First-principles data

Crystal; Space group; Case; Theory; Unpaired electrons (charge +1); Unpaired electrons (charge 0); Unpaired electrons (charge -1)
rhombohedral Au₃SbS₃; R3c, no. 161; interstitial H atom; r²SCAN with HSE06 band edges; 0.00; 1; 0.00